Relaxed structures from a DFT study of Pd on Al's site in ScAl7N8 (Cm)

They can include metastable forms and reference structures, such as a clean host or a free molecule. Learned potentials proposed many of the starting structures, and made any amorphous part.

A periodic cell (Al27N32PdSc4, net moment 1 μB), relaxed in DD-RSH-CAM:
64
Lattice="-5.0116 6.3218 5.4805 5.0116 6.3218 -5.4805 -5.0257 6.3218 -5.484" pbc="T T T"
Al -0.011 11.063 -8.209
N -0.642 9.484 -7.426
Al -2.521 9.473 -7.324
Al -2.448 12.645 -7.28
N -0.543 12.644 -7.282
Al -5.01 9.434 -5.459
N -3.048 9.465 -5.462
Sc -0.008 9.459 -5.482
N 2.051 9.462 -5.477
N -2.98 12.644 -5.465
N -3.047 15.825 -5.463
Al -5.009 15.855 -5.459
Sc -5.05 12.645 -5.411
N -5.608 7.908 -4.518
Al -2.44 7.942 -4.472
Al 2.515 7.887 -4.54
N -5.618 10.906 -4.54
Al -2.463 11.075 -4.549
N -0.584 11.149 -4.507
Al -2.464 14.214 -4.549
N -5.619 14.383 -4.54
N -5.609 17.381 -4.518
N -0.615 7.952 -4.307
Al -4.971 10.994 -2.805
Al -4.971 14.296 -2.805
N -3.114 4.737 -2.701
N 1.956 4.76 -2.7
Al -5.023 7.904 -2.728
N -3.114 7.908 -2.701
N 1.955 7.886 -2.701
N -3.067 11.035 -2.743
Al 0 11.081 -2.739
N -3.067 14.255 -2.743
Al 0.055 4.757 -2.634
Al 0.055 7.888 -2.633
N -5.565 12.645 -2.198
Al -7.423 12.645 -1.961
N -0.618 6.323 -1.858
N -5.653 9.484 -1.945
N -0.635 12.645 -1.889
N -0.53 3.136 -1.794
Al -2.44 3.159 -1.815
Al -2.509 6.323 -1.819
Al -7.532 9.494 -1.843
Al -2.44 9.486 -1.815
N -0.529 9.51 -1.794
Al -2.546 12.645 -1.846
Pd -5.26 12.644 -0.1
Al -4.981 6.323 0.036
N -3.026 6.322 0.034
Sc -5.019 9.508 -0.001
N -2.96 9.506 0.003
Sc -9.859 12.644 -0.03
N -7.677 12.645 -0.035
N -3.131 12.645 -0.015
Al -2.468 4.701 0.936
Al -2.469 7.944 0.936
Al -2.498 11.081 0.94
N -5.596 7.818 0.974
Al -7.453 11.026 1.008
N -5.627 11.015 1.173
N -3.104 4.746 2.745
Al -5.012 7.887 2.741
N -3.104 7.899 2.745

A periodic cell (Al27N32PdSc4, charge -1, net moment 2 μB), relaxed in DD-RSH-CAM:
64
Lattice="-5.0116 6.3218 5.4805 5.0116 6.3218 -5.4805 -5.0257 6.3218 -5.484" pbc="T T T"
Al 0.014 11.042 -8.188
N -0.643 9.47 -7.415
Al -2.522 9.472 -7.325
Al -2.453 12.643 -7.296
N -0.544 12.642 -7.291
Sc -0.018 9.425 -5.472
Al -4.986 9.455 -5.461
N -3.045 9.479 -5.472
N 2.052 9.457 -5.473
N -2.965 12.642 -5.473
Al -4.985 15.83 -5.46
N -3.044 15.805 -5.472
Sc -5.034 12.642 -5.425
Al -2.457 11.067 -4.551
Al -2.457 14.216 -4.552
Al -2.505 7.887 -4.507
Al 2.58 7.908 -4.527
N -5.568 7.987 -4.471
N -5.615 10.922 -4.546
N -0.579 11.137 -4.526
N -5.614 14.363 -4.546
N -5.568 17.298 -4.471
N -0.676 7.929 -4.332
Al -4.995 11.019 -2.795
Al 0.023 11.072 -2.761
Al -4.995 14.265 -2.795
N -3.104 4.73 -2.682
Al 0.03 4.754 -2.672
N 1.945 4.755 -2.711
Al -4.999 7.92 -2.708
N -3.105 7.91 -2.682
Al 0.029 7.886 -2.672
N 1.944 7.886 -2.712
N -3.074 11.04 -2.744
N -3.074 14.244 -2.746
N -5.617 12.642 -2.171
N -0.599 12.642 -1.986
N -0.616 6.32 -1.866
N -5.654 9.493 -1.934
Al -7.475 12.642 -1.886
Al -2.486 12.643 -1.865
N -0.528 3.129 -1.797
Al -2.44 3.151 -1.815
Al -2.505 6.321 -1.818
Al -7.532 9.489 -1.845
Al -2.438 9.488 -1.816
N -0.527 9.512 -1.797
Pd -5.024 12.642 -0.077
Al -4.984 6.32 0.029
N -3.031 6.32 0.033
Sc -5.028 9.538 0.009
N -2.958 9.505 0.006
N -7.972 12.642 -0.022
N -2.778 12.642 -0.001
Sc -0.051 12.642 -0.021
Al -2.464 4.704 0.937
Al -2.463 7.936 0.936
N -5.59 7.825 0.955
Al -7.517 11.076 0.974
Al -2.431 11.054 0.953
N -5.687 11.032 1.149
N -3.095 4.733 2.737
Al -4.989 7.891 2.72
N -3.095 7.907 2.735

A periodic cell (Al27N32PdSc4, charge -2, net moment 1 μB), relaxed in DD-RSH-CAM with forces of up to 0.11 eV/Å left:
64
Lattice="-5.0116 6.3218 5.4805 5.0116 6.3218 -5.4805 -5.0257 6.3218 -5.484" pbc="T T T"
Al 0.006 11.036 -8.187
N -0.662 9.469 -7.428
Al -2.535 9.474 -7.336
Al -2.462 12.644 -7.314
N -0.557 12.644 -7.307
Al -2.534 15.811 -7.337
Sc -0.013 9.383 -5.488
Al -4.989 9.463 -5.46
N -3.068 9.488 -5.492
N 2.07 9.459 -5.481
N -2.962 12.642 -5.486
Al -4.99 15.821 -5.465
N -3.069 15.796 -5.493
Sc -5.03 12.643 -5.441
Al -2.452 11.056 -4.567
N -0.574 11.131 -4.557
Al -2.45 14.229 -4.569
Al -2.527 7.881 -4.525
Al 2.598 7.916 -4.54
N -5.555 8.007 -4.463
N -5.615 10.939 -4.544
N -5.615 14.347 -4.546
N -5.555 17.276 -4.464
N -0.737 7.997 -4.326
Al -5.005 11.041 -2.775
N -3.073 11.039 -2.76
Al 0.021 11.068 -2.789
N -3.074 14.248 -2.76
Al -5.005 14.254 -2.781
N -3.123 4.733 -2.676
Al 0.007 4.744 -2.694
N 1.932 4.757 -2.73
Al -5.004 7.929 -2.708
N -3.12 7.91 -2.678
Al 0.004 7.894 -2.705
N 1.93 7.885 -2.732
N -5.642 12.652 -2.158
N -0.591 12.644 -2.039
N -0.622 6.321 -1.881
N -5.673 9.496 -1.948
Al -7.49 12.646 -1.863
Al -2.478 12.643 -1.887
N -0.528 3.124 -1.79
Al -2.436 3.156 -1.827
Al -2.512 6.321 -1.828
Al -2.433 9.487 -1.829
N -0.526 9.519 -1.797
Pd -4.861 12.601 -0.113
Al -4.992 6.321 0.014
N -3.035 6.32 0.022
N -2.938 9.5 -0.002
Sc -5.019 9.581 -0.009
N -8.038 12.641 -0.025
N -2.607 12.64 -0.019
Sc -0.143 12.642 -0.039
Al -2.464 4.709 0.929
N -5.586 7.833 0.923
Al -2.464 7.931 0.929
Al -2.415 11.045 0.941
Al -7.544 11.079 0.959
N -5.754 10.949 1.174
N -3.099 4.733 2.724
Al -4.992 7.9 2.692
N -3.101 7.911 2.723

A periodic cell (Al27N32PdSc4, charge -3), relaxed in DD-RSH-CAM:
64
Lattice="-5.0116 6.3218 5.4805 5.0116 6.3218 -5.4805 -5.0257 6.3218 -5.484" pbc="T T T"
Al 0.013 11.029 -8.182
N -0.669 9.469 -7.425
Al -2.541 9.472 -7.333
Al -2.463 12.642 -7.312
N -0.557 12.642 -7.305
Al -2.541 15.812 -7.333
Sc -0.004 9.35 -5.492
Al -4.985 9.466 -5.46
N -3.066 9.488 -5.496
N 2.08 9.463 -5.477
N -2.957 12.643 -5.484
Al -4.986 15.818 -5.461
N -3.068 15.796 -5.497
N 2.537 6.321 -5.436
Sc -5.028 12.643 -5.422
Al -2.443 11.051 -4.569
N -0.568 11.122 -4.567
Al -2.444 14.235 -4.568
Al -2.525 7.866 -4.535
Al 2.607 7.919 -4.523
N -5.61 10.931 -4.543
N -5.611 14.354 -4.544
N -5.54 8.03 -4.448
N -5.541 17.254 -4.448
N -0.743 7.991 -4.327
N -3.072 11.024 -2.773
Al -5.012 11.052 -2.754
Al 0.001 11.069 -2.787
Al -5.013 14.233 -2.757
N -3.073 14.259 -2.771
N -3.118 4.737 -2.669
Al 0.001 4.755 -2.717
N 1.929 4.756 -2.721
Al -4.998 7.933 -2.702
N -3.116 7.904 -2.669
Al 0.001 7.885 -2.717
N 1.929 7.885 -2.721
N -5.736 12.643 -2.247
N -0.622 12.643 -2.046
N -0.617 6.32 -1.867
N -5.681 9.493 -1.945
Al -7.517 12.642 -1.851
N -0.532 3.127 -1.792
Al -2.434 3.157 -1.828
Al -2.505 6.32 -1.821
Al -2.434 9.484 -1.828
N -0.532 9.514 -1.794
Al -2.547 12.641 -1.836
Pd -4.693 12.627 -0.298
Al -4.989 6.321 0.017
N -3.031 6.32 0.031
N -2.93 9.499 0.004
Sc -5.014 9.615 -0.012
N -8.086 12.642 -0.023
Sc -0.199 12.642 -0.029
Al -2.459 4.708 0.944
N -5.581 7.842 0.913
Al -2.46 7.932 0.943
Al -7.539 11.095 0.946
Al -2.407 11.045 0.957
N -5.758 10.97 1.156
N -3.125 4.721 2.726
Al -5.011 7.895 2.693
N -3.125 7.919 2.726

A periodic cell (Al27N32PdSc4, charge +1, net moment 2 μB), relaxed in DD-RSH-CAM with forces of up to 0.16 eV/Å left:
64
Lattice="-5.0116 6.3218 5.4805 5.0116 6.3218 -5.4805 -5.0257 6.3218 -5.484" pbc="T T T"
Al -0.009 11.063 -8.219
N -0.64 9.487 -7.425
Al -2.522 9.474 -7.326
Al -2.44 12.642 -7.292
N -0.535 12.642 -7.287
N 1.862 6.32 -5.476
Al -5.014 9.455 -5.462
N -3.054 9.478 -5.467
Sc 0.017 9.517 -5.504
N 2.069 9.469 -5.48
Sc -5.044 12.642 -5.455
N -2.977 12.642 -5.478
Al -5.015 15.828 -5.463
N -3.055 15.807 -5.468
N -5.603 7.922 -4.528
Al 2.53 7.899 -4.539
Al -2.469 7.959 -4.486
N -5.611 10.938 -4.518
Al -2.467 11.083 -4.545
N -0.587 11.157 -4.5
Al -2.467 14.201 -4.545
N -5.612 14.346 -4.518
N -5.603 17.362 -4.528
N -0.615 7.972 -4.372
Al -4.965 10.983 -2.786
Al -4.965 14.3 -2.786
N -3.108 4.728 -2.714
Al 0.065 4.754 -2.659
N 1.954 4.756 -2.714
Al -5.02 7.9 -2.738
N -3.108 7.912 -2.714
Al 0.065 7.886 -2.659
N 1.954 7.884 -2.714
N -3.072 11.039 -2.732
Al 0 11.081 -2.735
N -3.072 14.245 -2.732
N -5.562 12.642 -2.068
N -0.618 6.32 -1.908
N -5.653 9.476 -1.944
Al -7.45 12.642 -1.938
N -0.634 12.642 -1.878
Al -2.433 3.159 -1.822
N -0.525 3.15 -1.812
Al -2.511 6.32 -1.837
Al -7.535 9.488 -1.846
Al -2.434 9.481 -1.822
N -0.525 9.49 -1.813
Al -2.536 12.642 -1.843
Al -4.975 6.321 0.034
N -3.019 6.321 0.023
Sc -4.995 9.445 -0.024
N -2.943 9.493 0
Sc -9.869 12.642 -0.023
N -7.674 12.642 -0.016
Pd -5.257 12.642 -0.014
Al -2.464 4.712 0.94
Al -2.465 7.928 0.94
Al -2.481 11.062 0.942
N -5.599 7.805 0.981
Al -7.48 11.003 0.995
N -5.626 10.99 1.109
Al -5.012 7.882 2.745
N -3.1 4.75 2.751
N -3.1 7.891 2.751

A periodic cell (Al27N32PdSc4, net moment 3 μB), relaxed in DD-RSH-CAM with forces of up to 0.21 eV/Å left:
64
Lattice="-5.0116 6.3218 5.4805 5.0116 6.3218 -5.4805 -5.0257 6.3218 -5.484" pbc="T T T"
Al 0.014 11.045 -8.194
N -0.643 9.477 -7.41
Al -2.525 9.479 -7.325
Al -2.449 12.644 -7.306
N -0.541 12.645 -7.297
Al -2.526 15.811 -7.325
N 2.197 6.323 -5.468
Al -4.992 9.479 -5.457
N -3.05 9.491 -5.472
Sc -0.007 9.478 -5.483
N 2.06 9.47 -5.476
Sc -5.029 12.645 -5.458
N -2.963 12.645 -5.483
Al -4.992 15.81 -5.458
N -3.05 15.799 -5.472
Al -2.53 7.893 -4.523
Al 2.592 7.934 -4.519
N -5.569 8.004 -4.476
N -5.614 10.959 -4.519
Al -2.465 11.077 -4.546
N -0.586 11.148 -4.511
Al -2.466 14.212 -4.546
N -5.614 14.331 -4.519
N -5.569 17.285 -4.477
N -0.67 7.921 -4.397
Al -4.997 11.02 -2.77
Al 0.022 11.076 -2.75
Al -4.997 14.269 -2.771
N -3.1 4.729 -2.697
Al 0.027 4.757 -2.691
N 1.935 4.755 -2.723
Al -4.998 7.923 -2.713
N -3.1 7.916 -2.698
Al 0.027 7.889 -2.691
N 1.935 7.889 -2.722
N -3.085 11.049 -2.731
N -3.085 14.24 -2.731
N -5.612 12.645 -2.012
N -0.602 12.645 -1.968
N -0.619 6.323 -1.901
N -5.655 9.491 -1.929
Al -2.478 12.645 -1.873
N -0.527 3.148 -1.808
Al -2.438 3.159 -1.821
Al -2.51 6.323 -1.83
Al -2.439 9.487 -1.821
N -0.528 9.498 -1.809
Al -7.507 12.645 -1.849
Al -4.988 6.323 0.029
N -3.033 6.323 0.025
Sc -5.019 9.49 -0.003
N -2.952 9.497 0.005
N -7.999 12.644 -0.007
Pd -4.962 12.645 -0.008
Sc -0.061 12.645 -0.009
Al -2.467 4.721 0.943
Al -2.467 7.924 0.943
N -5.598 7.819 0.969
Al -2.42 11.033 0.961
Al -7.542 11.074 0.958
N -5.681 11.046 1.083
N -3.092 4.744 2.747
Al -4.989 7.892 2.73
N -3.092 7.902 2.746

A periodic cell (Al27N32PdSc4, charge +1, net moment 2 μB), relaxed in HSE06:
64
Lattice="-5.0116 6.3218 5.4805 5.0116 6.3218 -5.4805 -5.0257 6.3218 -5.484" pbc="T T T"
Al -0.009 11.064 -8.218
N -0.64 9.486 -7.427
Al -2.523 9.473 -7.324
Al -2.441 12.642 -7.29
N -0.534 12.642 -7.288
N 1.858 6.32 -5.476
Al -5.014 9.45 -5.463
N -3.056 9.473 -5.467
Sc 0.016 9.506 -5.502
N 2.069 9.469 -5.478
Sc -5.045 12.642 -5.455
N -2.979 12.642 -5.478
Al -5.014 15.834 -5.463
N -3.056 15.811 -5.467
N -5.606 7.914 -4.528
Al 2.525 7.898 -4.537
Al -2.467 7.957 -4.486
N -5.613 10.938 -4.521
Al -2.471 11.079 -4.549
N -0.588 11.154 -4.501
Al -2.471 14.205 -4.549
N -5.613 14.346 -4.521
N -5.606 17.37 -4.528
N -0.608 7.96 -4.367
Al -4.958 10.983 -2.79
Al -4.959 14.3 -2.79
N -3.107 4.728 -2.713
Al 0.071 4.752 -2.652
N 1.959 4.756 -2.712
Al -5.02 7.899 -2.737
N -3.107 7.912 -2.713
Al 0.071 7.888 -2.652
N 1.959 7.884 -2.712
N -3.065 11.036 -2.734
Al -0.001 11.079 -2.734
N -3.066 14.248 -2.734
N -5.557 12.642 -2.081
N -0.621 6.32 -1.91
N -5.651 9.477 -1.946
Al -7.445 12.642 -1.937
N -0.638 12.642 -1.873
N -0.526 3.15 -1.81
Al -2.435 3.16 -1.82
Al -2.515 6.32 -1.834
Al -7.534 9.489 -1.844
Al -2.435 9.48 -1.82
N -0.526 9.491 -1.811
Al -2.543 12.642 -1.846
Al -4.977 6.32 0.033
N -3.022 6.32 0.024
Sc -4.996 9.456 -0.022
N -2.943 9.493 0.002
Sc -9.857 12.642 -0.025
N -7.674 12.642 -0.016
Pd -5.267 12.642 -0.032
Al -2.468 4.715 0.94
Al -2.468 7.926 0.94
Al -2.486 11.064 0.944
N -5.599 7.808 0.98
Al -7.479 11.005 0.995
N -5.619 11.003 1.113
Al -5.013 7.883 2.747
N -3.1 4.75 2.752
N -3.1 7.89 2.752

A periodic cell (Al27N32PdSc4, net moment 3 μB), relaxed in HSE06:
64
Lattice="-5.0116 6.3218 5.4805 5.0116 6.3218 -5.4805 -5.0257 6.3218 -5.484" pbc="T T T"
Al 0.015 11.047 -8.194
N -0.643 9.478 -7.411
Al -2.526 9.479 -7.322
Al -2.45 12.645 -7.303
N -0.54 12.645 -7.298
Al -2.526 15.811 -7.323
N 2.205 6.323 -5.467
Al -4.992 9.478 -5.459
N -3.052 9.487 -5.471
Sc -0.008 9.466 -5.483
N 2.059 9.472 -5.474
Sc -5.03 12.645 -5.458
N -2.964 12.645 -5.48
Al -4.992 15.811 -5.459
N -3.052 15.802 -5.471
Al -2.533 7.892 -4.524
Al 2.586 7.935 -4.518
N -5.572 7.999 -4.478
N -5.616 10.959 -4.519
Al -2.469 11.074 -4.547
N -0.587 11.145 -4.515
Al -2.469 14.216 -4.547
N -5.616 14.33 -4.519
N -5.571 17.29 -4.479
N -0.67 7.912 -4.392
Al -4.992 11.018 -2.77
Al 0.022 11.074 -2.752
Al -4.992 14.271 -2.77
N -3.097 4.728 -2.698
Al 0.031 4.757 -2.684
N 1.938 4.756 -2.72
Al -4.996 7.921 -2.713
N -3.097 7.917 -2.698
Al 0.031 7.889 -2.684
N 1.938 7.889 -2.72
N -3.081 11.048 -2.732
N -3.081 14.241 -2.732
N -5.612 12.645 -2.022
N -0.604 12.645 -1.967
N -0.622 6.323 -1.899
N -5.655 9.489 -1.93
Al -2.483 12.645 -1.874
N -0.528 3.148 -1.809
Al -2.441 3.158 -1.819
Al -2.513 6.323 -1.829
Al -2.441 9.488 -1.819
N -0.529 9.498 -1.809
Al -7.507 12.645 -1.849
Al -4.987 6.323 0.028
N -3.035 6.323 0.024
Sc -5.019 9.501 -0.003
N -2.953 9.496 0.006
N -7.997 12.645 -0.009
Pd -4.959 12.645 -0.018
Sc -0.047 12.645 -0.011
Al -2.471 4.723 0.941
Al -2.471 7.922 0.941
N -5.598 7.823 0.966
Al -2.425 11.033 0.963
Al -7.545 11.076 0.957
N -5.681 11.055 1.089
N -3.09 4.744 2.746
Al -4.989 7.894 2.729
N -3.09 7.902 2.746
